DFT results

| crystal | symmetry | method | remark | energy of mixing ΔE<sub>mix</sub> (reference states: Ti<sub>3</sub>VO<sub>8</sub> and Hf<sub>3</sub>VO<sub>8</sub>, both in space group C2/m) [meV/atom] |
|---|---|---|---|---|
| VTi<sub>2</sub>HfO<sub>8</sub> | P-1 | PW91 | doubtful: it includes the strain energy of another functional's geometry | 12.79 |